Simulation summary

When YSc3In2N6 (Cm) is calculated with PBE, the formation enthalpy is -1.10 eV/atom.

We ran PBEsol on Ga4Sb3As (P-43m) (+2% uniaxial strain along [001]) and found that its DOS near E_F (about ±0.2 eV) is 0.022 states/eV per atom, its strain energy per atom is 1.934 meV/atom and its uniaxial stress (+ tensile, − compressive) is 1.233 GPa.